Simulation summary

compound; symmetry; functional; remark; result; lab value
ordered Mg0.75Cd0.25O; Cmmm; DFT-HSE06; -; "calculated smallest direct gap 4.26 eV; crystallographic density Dx 5.01 g/cm³; energy relative to competing phases 76 meV per atom"; -
NaAcS2; R-3m; DFT-HSE06; -; calculated smallest direct gap 4.01 eV; -
ZnScGaO4; R3m; DFT-HSE06; -; "calculated smallest direct gap 4.25 eV; calculated band gap with SOC 4.24 eV"; -
monoclinic dibarium titanate; -; DFT-r2SCAN; -; calculated smallest direct gap 4.92 eV; -
Cs2Mg3Te4; Ibam; r²SCAN+rVV10; -; calculated smallest direct gap 3.00 eV; -
rhombohedral barium carbodiimide; -; DFT-HSE06; -; calculated smallest direct gap 3.28 eV; -
MgSbO3; R3; DFT-HSE06; -; calculated smallest direct gap 3.15 eV; -
Li2MgGeTe4; I-4; DFT-HSE06; -; "calculated smallest direct gap 2.15 eV; calculated band gap with SOC 1.65 eV"; -
Ca6TiO8; Fm-3m; DFT-HSE06; -; calculated smallest direct gap 5.21 eV; -
LiNbO3-type magnesium metatitanate; -; DFT-HSE06; -; "calculated smallest direct gap 5.39 eV; crystallographic density Dx 3.94 g/cm³; energy relative to competing phases 24 meV per atom"; "MgTiO3 (R-3): band gap = 3.7 eV (298 K); MgTiO3 (geikielite, R-3): density = 4.05 g/cm³ (natural mineral, specific gravity)"
Sr2La2O5; Cmce; PBE0; -; "calculated smallest direct gap 5.69 eV; calculated band gap with SOC 5.65 eV; crystallographic density Dx 6.20 g/cm³; energy relative to competing phases 82 meV per atom"; -
CaF2; Fm-3m; DFT-HSE06; -; calculated smallest direct gap 9.72 eV; smallest direct gap = 11.7 eV (fluorite, single crystal, Γ15-Γ1 interband transition, above exciton peak, reflection spectra)
KCu2NbS4; Ama2; DFT-HSE06; -; calculated smallest direct gap 2.76 eV; -
AgV3O8; P21/m; r²SCAN+D4; -; calculated smallest direct gap 0.85 eV; -
Hf2TiO6; P42/mnm; DFT-r2SCAN; -; calculated smallest direct gap 3.05 eV; -
MgCdZn2Te4; I-42m; DFT-HSE06; -; calculated smallest direct gap 2.24 eV; -
Pd2S3; Pmmn; r²SCAN+rVV10; -; calculated smallest direct gap 0.57 eV; -
Ag2HgSnTe4; I-4; DFT-HSE06; -; calculated smallest direct gap 0.47 eV; -
PbBeGeO4; Cm; DFT-HSE06; -; calculated smallest direct gap 5.23 eV; -
AcAlO3; Pm-3m; DFT-HSE06; -; calculated smallest direct gap 5.59 eV; -
Cd3SeS2; Cmc21; DFT-HSE06; -; calculated smallest direct gap 2.00 eV; -
Hg2ZnTe3; Cc; DFT-r2SCAN; -; calculated smallest direct gap 0.17 eV; -
pyrochlore Hg2Nb2O7; -; DFT-HSE06; -; calculated smallest direct gap 2.63 eV; -
CsSnS3; P-1; DFT-HSE06; -; "calculated smallest direct gap 2.95 eV; calculated band gap with SOC 2.92 eV; crystallographic density Dx 3.48 g/cm³; energy relative to competing phases -10 meV per atom"; band gap = 2.44 eV (triclinic), density = 3.78 g/cm³ (triclinic, single crystal, calculated from X-ray cell)
Cr6O11; P-1; DFT-HSE06; -; calculated smallest direct gap 0.23 eV; -
CuMgP2O7; P-1; r²SCAN+U; -; calculated smallest direct gap 2.52 eV; -
holmium sesquisulfide (Ho2S3); R-3c; DFT-HSE06; 4f levels left out; "calculated smallest direct gap 3.71 eV; calculated band gap with SOC 3.37 eV"; Ho2S3 (monoclinic, P21/m): band gap = 2.58 eV
spinel Lu2CdSe4; -; DFT-HSE06; -; "calculated smallest direct gap 1.52 eV; calculated band gap with SOC 1.36 eV"; -
cryolite-type sodium hexafluoroindate; -; DFT-HSE06; -; calculated smallest direct gap 7.57 eV; -
magnesium metastannate (MgSnO3); R3c; HSEsol; -; "calculated smallest direct gap 4.47 eV; crystallographic density Dx 5.85 g/cm³; energy relative to competing phases 5 meV per atom"; -
Cs2GeS3; Cmce; DFT-HSE06; -; calculated smallest direct gap 2.65 eV; -
orthorhombic perovskite lanthanum indium oxide; -; DFT-HSE06; -; "calculated smallest direct gap 4.34 eV; calculated band gap with SOC 4.34 eV; crystallographic density Dx 7.16 g/cm³; energy relative to competing phases -15 meV per atom"; -